## KSbO2 (C2/c)
HSE06 results
theoretical energy band gap: 2.91 eV

## intermetallic LuBi (Pm3̄m)
r2SCAN results
E_form: -0.51 eV atom⁻¹

## RbS (Immm)
r2SCAN+rVV10 results
magnetization M: 0.00 μB per atom

## KTlF₄ (potassium thallium fluoride) (I4₁/amd)
r2SCAN results
average volume per atom: 14.9 Å³ per atom